Cd$_\text{Zr}$ in PbZrO$_3$ (lead zirconate) (Pbam) was studied in r2SCAN (remark: this charge state isn't settled), where its Bader charge of the Cd atom (defect charge 0) equals 1.32 e and its Bader charge of the Cd atom (defect charge -2) equals 1.31 e.